{"compound": "BCl3* on Mo(321)", "method": "rev-vdW-DF2", "remark": "some starts fell apart, so it may be short-lived", "adsorption-induced change in zero-point energy [eV]": -0.01, "Bader net charge Q_ads [e]": -0.88, "ΔΦ_ads at an area of 1.11 nm² per adsorbate [eV]": -0.01, "upper end of the adsorbate's harmonic vibrational spectrum [cm-1]": 605}
{"compound": "SiF2(CH3)2 adsorbed on Ru(0001)", "method": "rev-vdW-DF2", "adsorption-induced change in zero-point energy [eV]": 0, "Bader net charge Q_ads [e]": -0.06, "ΔΦ_ads at an area of 1.02 nm² per adsorbate [eV]": -0.34, "upper end of the adsorbate's harmonic vibrational spectrum [cm-1]": 3023}